Simulation summary

Ba2Ca2P2S (space group I4/mmm), positive charge carriers (holes)
functional: r2SCAN+SOC
remark: The undoped crystal's own electrons and holes change the coefficient by 10 μV/K or more up to 10¹⁹ per cm³ at 900 K, and the second set's often at heavier doping and lower temperature too. Those values hang on the gap, and on giving electrons and holes the same relaxation time. r2SCAN usually makes a gap too narrow. HSE06 gives these bands a gap of 1.13 eV
maximum S²σ/τ at 300 K: 9.5 ×10¹⁰ W/(m K² s)
maximum S²σ/τ at 600 K: 20 ×10¹⁰ W/(m K² s)
maximum S²σ/τ at 900 K: 28 ×10¹⁰ W/(m K² s)